## tetragonal BeZnTe<sub>2</sub> [No. 122], carriers: holes
PBEsol, with the gap widened to HSE06's results
ε<sub>∞</sub> (scissor-corrected to the HSE06 gap): 7.3
static dielectric constant ε<sub>0</sub> with a scissor correction to the HSE06 gap: 9.2